[r2SCAN meta-GGA] Cd2S5SeZn4 (#1), +2% uniaxial strain along [001]: energy relative to the unstrained structure = 2.088 meV atom⁻¹, longitudinal stress in uniaxial tension (+) or compression (−) = 1.550 GPa
[PET-OMat-S (machine-learned potential)] InAuNiSn (P3m1), +1.5% biaxial strain in the (11-20) plane, other dimensions held: energy relative to the unstrained structure = 5.180 meV atom⁻¹, mean in-plane stress σ_∥ (positive = tensile) = 2.632 GPa